Calculated properties

Calculations on P on Ga's site in zinc-blende GaAs (space group F-43m) (charge +1, spin 1/2, about C3v symmetry, nucleus: As with 4 Ga at 2.45 Å, 7.99 Å from the atom with the most spin, mean of 6 alike) with HSE06 (remark: rough, as it's sensitive to the k-mesh; the isotropic part lacks core polarization; in a test radical the isotropic part was over 25% off the all-electron value) yield a principal ⁷⁵As hyperfine value (smallest in size) of 18.2 MHz, a principal ⁷⁵As hyperfine value (middle in size) of 18.8 MHz and a principal ⁷⁵As hyperfine value (largest in size) of 19.9 MHz.